## the reaction SiH4* → SiH3* + H* on Si-terminated tetragonal MoSi2(112) precovered with 12.1 O per nm², 1.24 nm² cell
optB88-vdW//rev-vdW-DF2 results
remark: not checked against measurements; the surface itself rearranges; the layer has a lower arrangement that the search missed; may include a further rebuilding of the surface
reaction energy (each species adsorbed separately): 0.23 eV

## otherwise H-covered Ge(001)-2×1, reaction Cl* + H* → HCl(g) (recombinative desorption; both atoms leave one Ge atom) with both atoms from the first of two neighbouring top atoms that aren't dimerised (GeH-Cl and GeH-H), 2.56 nm² cell
RPBE//r2SCAN+rVV10 results
remark: not checked against measurements
reaction energy (to the separated products): 0.85 eV
reaction energy (to the adsorbed products, before desorption): 0.81 eV
desorption energy of the gaseous product: 0.04 eV